First-principles data

cesium neodymium copper sulfide (CsNd2CuS4) in Cmcm was studied in r²SCAN+rVV10 (remark: 4f levels left out), where its E_hull equals 0.0 meV/atom and its D_calc equals 4.95 g/cm³.